DFT results

Q: What does MS1 give for H3NaO2 [Pbca]?
A: The mean electron mass is 0.49 electron masses.

Task: estimate the DFT-PBEsol result for the Au-Cu-Ga compound Au2CuGa2 [Fmm2] (remark: doubtful: it relaxed to a cell whose proportions differ from the given one's by over 8%).
Answer: bulk modulus 123 GPa